Computed values

CsH$_6$IrPb in P3m1, no. 156 | optB88-vdW | mean electron effective mass: 1.03 m_e
BaCa$_2$O$_5$Sr$_2$ in C2/m, no. 12 | TM | theoretical band gap: 2.9 eV